Calculated properties

We ran PET-OMAD-S (machine-learned potential) on Hf3Au2 (I4/mmm) (remark: without LO-TO splitting) and found that its highest optical phonon frequency at Γ is 142 cm^-1.

When ordered Cs0.5K1.5Se (P-4m2, No. 115) is calculated with DFT (PBEsol), the bulk modulus B is 16 GPa.

We ran PET-OMat-S (machine-learned potential) on ScCuNiSn (F-43m, No. 216) and found that its bulk modulus B is 115 GPa.

We ran DFT (PBEsol) on NaAg3TiS4 (P-43m, No. 215) and found that its bulk modulus B is 41 GPa.

When TaNi2Sn (Fm-3m, No. 225) is calculated with rSCAN, the density of states N(E) averaged over approximately E_F ± 0.2 eV is 0.417 states/eV per atom and the mean Fermi velocity ⟨v_F⟩ is 5.039 10⁵ m/s.

When Ca2AlAsO6 (Fm-3m) is calculated with DFT (PBEsol), the static dielectric constant ε_0 is 32.1.

When SrMg2As2 (P-3m1, No. 164) is calculated with B3LYP, the calculated E_g^dir is 2.921 eV.

We ran DFT (PBEsol) on Co2Si (dicobalt silicide) (Fm-3m, No. 225) and found that its lowest Γ-point phonon frequency excluding acoustic modes (imaginary reported as negative) is 245.9 cm^-1.